Simulation summary

r2SCAN-D4//ωB97X-D3(BJ) gives gaseous RhCp(NH3) (name: ammine(cyclopentadienyl)rhodium) (remark: not checked against measurements) an IP_vert of 5.94 eV and an adiabatic ionisation potential (AIP) of 5.69 eV. ωB97M-V//r2SCAN+rVV10 predicts that SiCl4 adsorbed on bare 4H-SiC(11-20) (coverage 0.93 per nm², reacted: split into SiCl3 (on C and Si) and Cl (on Si), 1 Si-Cl bond opened) (remark: the same calculation in r2SCAN+rVV10 missed its lab check; other products may be lower) has a reactive adsorption energy relative to the gas-phase molecule (negative = exothermic) of -3.41 eV.